Task: estimate the DFT (r2SCAN) result for Hf5Pd3 (P4/mmm).
Answer: shear modulus 51.1 GPa, Young's modulus 137 GPa, Poisson ratio 0.34, density 13.2 g/cm³, hydrostatic bulk modulus 141 GPa and universal anisotropy index 0.39

Task: estimate the DFT (r2SCAN) result for FePd6Cu2 (Fmmm).
Answer: shear modulus 60.1 GPa, Young's modulus 162 GPa, Poisson ratio 0.35, density 10.9 g/cm³, hydrostatic bulk modulus 178 GPa and universal anisotropy index 1.5